Simulation summary

* O5 V1 Y2 [C2/c], Ca_V, sublattice concentration 1/4: DFT (r2SCAN) total spin moment per cell 1 μB, maximum local spin moment 0.756 μB
* Ni5 Ta1 [P-1]: MS0 density of states N(E) averaged over approximately EF ± 0.4 eV 0.911 states/eV per atom